crystal & space group & method & remark & TO phonon frequency at Γ [cm⁻¹] & expt. \\
\hline
rock salt PbSe & Fm$\bar{3}$m & revPBE+D3 & - & 60.5 & zone-centre TO phonon 44 cm⁻¹ (NaCl type, 77 K) \\
ilmenite MgTiO$_{3}$ & - & revPBE & the highest polar mode's & 677 & - \\
wurtzite CdS & P6$_{3}$mc & DFT-PBE & the highest polar mode's & 220 & zone-centre TO phonon 240 cm⁻¹ \\
xenotime TbPO$_{4}$ & - & r2SCAN+rVV10 & the highest polar mode's & 1060 & - \\
CrBr$_{3}$ & R$\bar{3}$ & DFT (LDA) & the highest polar mode's & 305 & - \\
monoclinic K$_{3}$YF$_{6}$ & - & PBE0 & the highest polar mode's & 407 & - \\
rock-salt RbF & Fm-3m & r2SCAN+rVV10 & - & 168 & zone-centre TO phonon 154 cm⁻¹ \\
rock salt CaSe & - & PET-OMat, harmonic, on a structure that the potential relaxed and DFT didn't & - & 169 & zone-centre TO phonon 168 cm⁻¹ \\
NaI & Fm-3m & DFT (LDA) & - & 131 & zone-centre TO phonon 117 cm⁻¹ (infrared reflectivity oscillator fit) \\
rutile-type ZnF$_{2}$ & - & revPBE+D3 & the highest polar mode's & 359 & - \\
chalcostibite CuSbS$_{2}$ & Pnma & revPBE & the highest polar mode's & 313 & - \\
perovskite KTaO$_{3}$ & - & B3LYP & the highest polar mode's & 517 & - \\
perovskite KMgF3 & Pm-3m & r2SCAN-L & the highest polar mode's & 473 & - \\
2H-WSe$_{2}$ & - & PBE+U & the highest polar mode's & 299 & - \\
MgAl$_{2}$O$_{4}$ spinel & - & HSE06+D3 & the highest polar mode's & 701 & - \\
beta-K$_{2}$CrO$_{4}$ & - & r2SCAN+D3 & the highest polar mode's & 982 & - \\